Crystal & Symmetry & System & Method & Theoretical band gap [eV] \\
\hline
AlBP2 & Cm & - & GGA-PBE & 0.00 \\
In2AlAsSb2 & Pm & +1% (010) biaxial strain & GGA-PBE & 0.00 \\